Calculated properties

Calculations on the Ni$_{\mathrm{Pd}}$ defect in calcium palladium germanide (Ca$_5$Pd$_2$Ge) (Fmmm, #69) (1 in 8) with DFT-PBEsol yield an electronic density of states near the Fermi level (within about 0.4 eV) of 0.532 states/eV per atom.
With DFT-PBEsol, we obtain for the (110) surface plane of Ti-Mo-Au compound Ti$_2$MoAu (P4/mmm, #123) (9.1 Å film) an electronic density of states near the Fermi level (within about 0.2 eV) of 0.890 states/eV per atom.
With r2SCAN+D4, we obtain for the Va$_{\mathrm{O}}^{×}$ defect (site 1 of 4) in BaThP$_2$O$_8$ (C2/c, #15) (48-atom cell, from the pure elements) an E$_{form}$ of 5.01 eV.
With hybrid DFT (HSE06), we obtain for yttrium tin nitride (Y$_2$SnN) (P6$_3$/mmc, #194) an electronic density of states near the Fermi level (within about 0.2 eV) of 0.262 states/eV per atom.
With DFT-PBEsol, we obtain for a slab model of the (100) surface of Ca-Ga-Al compound Ca$_6$GaAl (about 13 Å thick ({110} on the underlying tetragonal axes)) a lattice constant a of 5.242 Å, a b of 18.76 Å, an avg. NN distance r$_{NN}$ of 3.277 Å and a separation of the outermost nuclei along the surface normal of 10.62 Å.
With MS-PBEl, we obtain for As substituting for Ge in Zr3TiVGe3 (P-31m) (1 in 12) (remark: doubtful: it includes the strain energy of another functional's geometry) a substitutional energy of -0.49 eV.
With vdW-DF-cx, we obtain for the (001) surface plane of hafnium tantalum niobium germanide (Hf$_2$TaNbGe$_2$) (Immm, #71) (22.0 Å film) a vacuum work function of 3.37 eV.
Calculations on the (010) surface plane of zirconium tantalum carbide (ZrTaC$_2$) (C2/m, #12) (8.0 Å film) with DFT-PBEsol yield a vacuum work function of 3.67 eV.